DFT (PBEsol) gives CaRhO3 (Cmcm) a formation energy of -1.83 eV per atom.

DFT (LDA) gives zinc tantalate (ZnTa2O6) (No. 5) (remark: doubtful: it includes the strain energy of another functional's geometry) a formation energy of -2.84 eV per atom.